1. Ni₃Pt in Pmmm, under uniaxial strain of +2.4% in the [010] direction: WC magnetic moment 0.58 μB/atom; vs experimental value: unstrained Ni0.75Pt0.25 (alloy): saturation moment per atom = 0.44 μB
2. ordered ZnS₀.₈₇₅Se₀.₁₂₅ in Pm, uniaxial [010] strain of +3%, laterally clamped: GGA-PBE E_strain 5.732 meV atom⁻¹, uniaxial normal stress (compression negative) 3.146 GPa